Simulation summary

Compound; Symmetry; System; Method; Remark; Result
V₃Mn₂Ru; P4/mmm; -; r2SCAN meta-GGA; -; "maximum magnetic moment on an individual atom 2.79 μ_B; net magnetization 0.01 T; absolute spin polarisation at the Fermi level 5 %"
Ti3Mn2Au; P4/mmm; -; r2SCAN meta-GGA; -; calculated band gap 0.00 eV
LaTaSi(001) surface; P4/nmm; -; r2SCAN meta-GGA; -; r2SCAN E_ads(CH₄, molecular) -0.12 eV
La₂Ni₂Si₂C; C2/m; -; r2SCAN meta-GGA; -; "crystal density 6.02 g/cm^3; energy above the lowest-energy combination of other phases 90 meV/atom; E_coh per atom 5.46 eV atom⁻¹; electronic density of states at the Fermi level N(EF) 0.49 per eV per atom"
LaScNiP2; P63mc; -; r2SCAN meta-GGA; -; magnetic moment per atom 0.00 Bohr magnetons per atom
Cu₂HgSiSeS₃; Cm; -; HSE06 hybrid DFT; -; calculated band gap 1.42 eV
Fe₃Co₃Si₂(0001) surface; R3m; -; r2SCAN meta-GGA; -; surface formation energy 2.79 J m⁻²
Hf₄Mn₂In₅; P2/m; -; r2SCAN meta-GGA; -; heat of formation -0.21 eV atom⁻¹
Li₄TaNb₃O₁₂; R3; -; r2SCAN+rVV10; -; cell volume per atom 10.4 Å3/atom
Sc₃Ru₃BP₂; P6̄2m; -; r2SCAN meta-GGA; -; cell volume per atom 14.1 Å3/atom
Y2Cr2O7; Fd-3m; -; r2SCAN meta-GGA; -; cell volume per atom 11.1 Å3/atom
CuHg₂AlTe₄; I4̄; temperature: 300, doping: 20; r2SCAN meta-GGA; -; "n-type power factor anisotropy at 300 K (best-axis peak over worst-axis value at the same doping) 1.1; complexity factor (p-type, 10²⁰ carriers/cm³, 300 K) 1.6; p-type PF_best/PF_worst at 300 K and the optimal doping for the best axis 1.0"
La₃Pd₂Al₉; Immm; neutral V_Pd; r2SCAN meta-GGA; -; change in net magnetic moment per vacancy 0.00 μ_B
La₃Sb₅O₁₂; I4̄3m; start: r²SCAN; GW (G0W0 from r2SCAN); -; calculated band gap 5.12 eV
Hf3Ru3SiAs2; P-62m; -; r2SCAN meta-GGA; -; incompressibility 213 GPa
La2Zr2O7; Fd-3m; (211) surface; r2SCAN meta-GGA; -; "EA (semi-local DFT) 1.11 eV; IE (semilocal DFT) 5.67 eV"
GeSiSe₃; C2/m; -; HSE06 hybrid DFT; -; calculated band gap 1.41 eV
Ba₂CoF₆; Cmce; -; r2SCAN meta-GGA; with most of the surface rearranged; "area-averaged γ of the equilibrium crystal shape (ECS) 0.506 J m⁻²; Wulff area ratio A_{hkl}/A_total for the dominant form 80 %; flatness of the equilibrium crystal habit 1.02; elongation of the Wulff polyhedron 1.01; equilibrium crystal shape (ECS) sphericity Ψ 0.90; formation energy E_f of 5 nm NPs -3.483 eV atom⁻¹"
Tb₂Mo₂C₃; C2/m; -; r2SCAN meta-GGA; 4f moments left out; magnetic moment per atom 0.00 Bohr magnetons per atom
MnSi₈As₇S₈; P1; -; r2SCAN+rVV10; -; heat of formation -0.30 eV atom⁻¹
LiAlTiO₄; P4₃22; -; r2SCAN meta-GGA; -; optical dielectric constant calculated with r2SCAN 3.88
HfTiCN; R3m; -; r2SCAN meta-GGA; -; heat of formation -1.49 eV atom⁻¹
Ag3Au2; C2/m; -; r2SCAN+rVV10; -; magnetic moment per atom 0.00 Bohr magnetons per atom
InOBr; Pmmn; -; derived from HSE06, and from the study of self-trapping (r2SCAN+rVV10, with the carrier's self-interaction removed); -; calculated band-gap energy reduced by the depth of the small hole polaron level 1.90 eV